DFT results

We ran HISS on Cd3SSe2 (Cmc21) (lattice parameters set to Hg3SSe2 values) and found that its calculated smallest direct gap is 2.162 eV. We ran DFT-r2SCAN on K3ZnF6 (P-1) (-3% biaxial strain in the (001) plane) (remark: doubtful: a missing or small moment may come from starting with too little spin, or none) and found that its calculated band gap is 0.00 eV. We ran DFT-PBEsol on ZrSi2CGe2 (Imm2) (+3% biaxial strain in the (100) plane) (remark: doubtful) and found that its energy relative to the unstrained cell is 24.25 meV/atom. We ran DFT-PBEsol on RbLiSnCl6 (P312) and found that its volume is 29.5 Å³/atom. When β-WSi2 ([1-100] axis strained uniaxially by -0.5%) is calculated with DFT-r2SCAN, the energy relative to the unstrained cell is 0.438 meV/atom and the uniaxial stress, positive in tension is -2.116 GPa. When BaCrNiAs2 (I-4m2) (under an applied pressure of 16 GPa) is calculated with DFT-HSE06 (remark: doubtful), the density of states within about 0.2 eV of the Fermi level is 0.162 states/eV per atom, the spin polarisation near the Fermi level is 99.27 % and the largest spin moment on one atom is 3.047 μB. When Sn3HgPb2S6 (P-31m) is calculated with HISS+SOC, the density of states within about 0.4 eV of the Fermi level is 0.101 states/eV per atom. We ran DFT-PBEsol on Sr2MnO2Cl2 (I4/mmm) and found that its lowest optical phonon at the zone centre (negative if imaginary) is 85.85 cm⁻¹. When Hf3VSi2 (Cmmm) is calculated with DFT-r2SCAN, the density is 10.36 g/cm³, the mean distance to the nearest neighbour is 2.766 Å and the mean distance from V to its 12 nearest neighbours is 2.874 Å. When hcp In (input structure: Cmcm, No. 63) is calculated with DFT-HSE06 (remark: doubtful: it includes the strain energy of another functional's geometry), the energy relative to the I4/mmm structure is 5.16 meV/atom. When PdNi2Al (P4/mmm) is calculated with EAM (force field), the volume is 13.5 Å³/atom. When SrNiAgZn (R3m) is calculated with DFT-HSE06, the energy of formation is -0.13 eV/atom.